Calculated properties

r2SCAN and HSE06 gives Ca5CuO6 [C2/m] a high-frequency dielectric constant of 3.69, a vibrational part of the static dielectric constant of 18.9, an optical refractive index of 1.92, a refractive index anisotropy (Δn) of 0.038, a below-gap reflectance of 0.100 and an electronic polarizability α_e of 17.7 Å³ per formula unit.